| Formula | Symmetry | Method | μ_0M_s [T] | E(lowest non-FM order) − E(FM) [meV per magnetic atom] |
|---|---|---|---|---|
| OsCr₂O₆ | P4₂/mnm | r²SCAN+U | 0.00 | -79 |